r2SCAN run on Al2InSb3 (Imm2) finished: cell length a = 4.462 Å, cell length b = 13.36 Å, unit-cell edge length c = 6.295 Å, ρ = 4.726 g cm⁻³, mean nearest-neighbour (NN) spacing = 2.697 Å, shortest interatomic distance d_min = 2.672 Å